yttrium hafnium nitride (YHf$_2$N$_3$) [P$\bar{3}$m1, no. 164], +1% uniaxial strain along [0001]
functional: mBEEF
density of states N(E) averaged over approximately E$_F$ ± 0.2 eV: 0.239 states/eV per atom
strain energy: 1.395 meV/atom
uniaxial stress (+ tensile, − compressive): 3.809 GPa